DFT results

Task: estimate the DFT (r2SCAN) result for niobium replacing aluminum (NbAl) in Al₇BN₈ (space group Cm) (ordered compound, not a random alloy, Wyckoff site 4b, 4 × N at d_avg = 1.90 Å) (remark: this charge state isn't settled).
Answer: d_min(Nb–N), q = 0 2.00 angstrom, Nb dopant offset from the lattice site at q = 0 0.22 angstrom, d_min(Nb–N), q = -1 2.00 angstrom and Nb dopant offset from the lattice site at q = -1 0.27 angstrom